Computed values

orthorhombic MnFe2Au (Pmm2, #25) by DFT-r2SCAN (remark: not the ground state) -> total magnetic moment per atom 2.38 μB per atom
AgCdCrF6 (P-31c) by DFT-r2SCAN -> total magnetic moment per atom 0.33 μB per atom
orthorhombic PbMnCl6 (Pmma, #51) by DFT-HSE06 -> total magnetic moment per atom 0.50 μB per atom
rock-salt CrN by PW91+SOC (remark: not the ground state) -> total magnetic moment per atom 1.21 μB per atom
orthorhombic MnFe2Cu2In (Cmc21, #36) by DFT-PBE -> total magnetic moment per atom 1.38 μB per atom
triclinic Re2O4Cl5 (P1, #1), -0.75% equibiaxial strain in (001) by DFT-r2SCAN -> total magnetic moment per atom 0.09 μB per atom
B20 MnSi (P213, #198) by DFT (LDA) -> total magnetic moment per atom 0.39 μB per atom; vs measured: saturation moment per atom 0.2 μB (below Curie temperature)
cubic Zr3VO8 (Pm-3m, #221), P = 4 GPa by DFT-PBEsol -> total magnetic moment per atom 0.08 μB per atom